monoclinic In6Sn (space group No. 12); DFT (PBEsol); atomic volume 25.8 Å^3/atom
Si6CGe5 (space group P3m1), -3% biaxial strain in the (0001) plane; DFT (PBEsol); lattice parameter along the a axis 3.691 angstrom; c 18.98 angstrom; theoretical density 4.032 g/cm3; mean nearest-neighbour distance 2.242 angstrom; shortest Si nearest-neighbour distance 1.901 angstrom; maximum distance from Si to its first-shell neighbors 2.389 angstrom
monoclinic In5AlN6 (space group No. 8); DFT (PBEsol); lattice parameter along the a axis 12.74 angstrom; lattice parameter b 3.455 angstrom; c 8.214 angstrom; theoretical density 6.508 g/cm3; mean nearest-neighbour distance 2.063 angstrom; ∠(a, c) of the conventional cell 104.9 °
rhombohedral ordered In0.25Ga0.75P (space group No. 160); DFT (PBE); calculated band gap 0.87 eV
tetragonal BaPbZrNbO6 (space group No. 99); DFT-LDA; atomic volume 13.7 Å^3/atom
RuNiAl3 (space group I4mm); DFT (PBEsol); D(E) averaged from about 0.2 eV below to about 0.2 eV above EF 0.322 states/eV per atom
orthorhombic TiPbCSn (space group No. 25); DFT (PBE); net magnetic moment μ 0.40 μ_B/atom
monoclinic PbS2O5 (space group No. 14); PBE+rVV10L (remark: doubtful); electron effective mass 1.74 m0